Computed values

Calculations on N substituting for C in Si7C [P-1] (1 in 4) with DFT-r2SCAN yield a substitution energy of -0.73 eV.
With PET-OMat-S (machine-learned potential), we obtain for Sb substituting for Mg in MgGaAlO4 [Imma] (1 in 4) a substitution energy of 6.75 eV.